DFT results

Q: What does r²SCAN+rVV10 give for the reaction La-O + HCl → La-Cl + H-O of one molecule with one La-O bond in non-crystalline La₂O₃ (at one 2.82 Å bond picked as typical, with the attacked La bonded to 6 O, and the leaving O to 5 La at angles of 81°, 85°, 93° and 175° to the bond, in the product) (remark: a learned potential made the glass; other bonds change too; the molecule falls apart with no barrier; the attacked bond doesn't fully break)?
A: The q_Bader(attacked La) is 2.04 e, the leaving O Bader charge is -1.41 e, the Bader charge q of the Cl from the incoming molecule is -0.77 e and the partial charge (Bader) on the transferred H is 0.62 e.

Q: What does r²SCAN+rVV10 give for the reaction La-O + H2 → La-H + H-O of one molecule with one La-O bond in non-crystalline La₂Si₂O₇ (one 2.64-Å bond chosen as typical, the La under attack bonded to 8 O, the departing O to 1 Si and 3 La at 94°, 98° and 113° to that bond, molecule next to it, not yet reacted) (remark: a learned potential made the glass)?
A: The q_Bader(attacked La) is 2.21 e, the leaving O Bader charge is -1.55 e, the AIM charge on the attacking hydrogen atom from the reactant molecule is 0.07 e and the partial charge (Bader) on the transferred H is -0.09 e.

Q: What does r²SCAN+rVV10 give for the reaction La-O + HBr → La-Br + H-O of one molecule with one La-O bond in non-crystalline LaAlO₃ (pristine state, typical 2.36 Å bond, attacked La [8 O], leaving O [4 La, 106°, 106° and 112° to the bond]) (remark: a learned potential made the glass)?
A: The q_Bader(attacked La) is 2.16 e and the leaving O Bader charge is -1.35 e.